First-principles data

[r2SCAN+rVV10] wurtzite AlN co-doped with Mg (16.7% of cation sites) and Ta (8.33% of cation sites), (0001) film at -3% biaxial strain, one quasi-random Al36Mg8Ta4N48 cell: volume per cation site = 21.15 Å³, c/a ratio = 1.664, mean internal parameter u = 0.3746, mean in-plane stress (positive if tensile) = -13.0 GPa
[r²SCAN] magnesium at the coincidence-lattice interface of molybdenum (110) with the titanium-terminated (111) face of TiN, substituting on the most open Mo site, one solute atom per 0.98 nm², matched at 14:13 surface cells, rotated by 0.8°, TiN strained by 0.2% and -2.7% (remark: not checked against measurements; an idealized interface, with no sites tried inside the TiN): segregation energy from a substitutional site in bulk Mo (negative if bound) = 0.09 eV
[r2SCAN+rVV10] Si(110), with one H on each top Si atom, after replacing 7.2 H per nm² by Br, 1.25 nm² cell (remark: a rebuilt layer, which a real surface needn't reach): mean Bader charge (added Br bonded to 1 Si) = -0.67 e, mean Br-Si bond length (added Br bonded to 1 Si) = 2.227 Å
[rev-vdW-DF2//r2SCAN+rVV10] Ru(EtCp)2 adsorbed on bare monoclinic ZrO2(-111), coverage 0.75 per nm², intact (remark: not checked against measurements): adsorption energy (negative if bound) = -0.97 eV